Simulation summary

Calculations on gaseous Rh(thd)⁻ (anion of: (2,2,6,6-tetramethyl-3,5-heptanedionato)rhodium) with ωB97M-V//ωB97X-D3(BJ) (remark: a ground state's spin is unsure; spin-contaminated) yield a 2S+1 (ground state) of 2.
Calculations on gaseous PdO2 (name: palladium dioxide) with ωB97M-V//ωB97X-D3(BJ) (remark: a ground state's spin is unsure; spin-contaminated) yield a 2S+1 (ground state) of 3.
With ωB97M-V//ωB97X-D3(BJ), we obtain for gaseous ScCp⁻ (anion of: (cyclopentadienyl)scandium) a 2S+1 (ground state) of 2.
Calculations on gaseous Ta(NH2)2⁻ (anion of: diamidotantalum) with ωB97M-V//ωB97X-D3(BJ) yield a 2S+1 (ground state) of 3.
With ωB97M-V//ωB97X-D3(BJ), we obtain for gaseous MnI2⁺ (cation of: manganese diiodide) (remark: spin-contaminated) a 2S+1 (ground state) of 5.
Calculations on gaseous OsMe3⁺ (cation of: trimethylosmium) with ωB97M-V//ωB97X-D3(BJ) yield a 2S+1 (ground state) of 3.
With ωB97M-V//ωB97X-D3(BJ), we obtain for gaseous Sn(vinyl)3⁺ (cation of: trivinyltin) a 2S+1 (ground state) of 1.
Calculations on gaseous MoCl5(CO) with ωB97M-V//PBE0-D3(BJ) yield a ground-state 2S+1 of 2.
Calculations on gaseous NiCl2(PH3)⁺ (cation of: dichloro(phosphine)nickel) with ωB97M-V//ωB97X-D3(BJ) yield a 2S+1 (ground state) of 2.
Calculations on gaseous Ni(NH3) (name: amminenickel) with ωB97M-V//ωB97X-D3(BJ) (remark: a ground state's spin is unsure; spin-contaminated) yield a 2S+1 (ground state) of 1.
With ωB97M-V//ωB97X-D3(BJ), we obtain for gaseous MoHCl4⁺ (rearranged, cation of: tetrachlorohydridomolybdenum) a 2S+1 (ground state) of 3.
With ωB97M-V//ωB97X-D3(BJ), we obtain for gaseous MoOI2 a multiplicity of the electronic ground state of 3.
Calculations on gaseous Sn(iPr)(NMe2)2⁺ (cation of: bis(dimethylamido)(isopropyl)tin) with ωB97M-V//ωB97X-D3(BJ) yield a 2S+1 (ground state) of 1.
Calculations on gaseous CoHI with ωB97M-V//PBE0-D3(BJ) (remark: spin-orbit coupling is treated only roughly) yield a ground-state 2S+1 of 4.
Calculations on gaseous MgCl with ωB97M-V//PBE0-D3(BJ) yield a ground-state 2S+1 of 2.
With ωB97M-V//ωB97X-D3(BJ), we obtain for gaseous W(CO)4⁻ (anion of: tetracarbonyltungsten) a 2S+1 (ground state) of 2.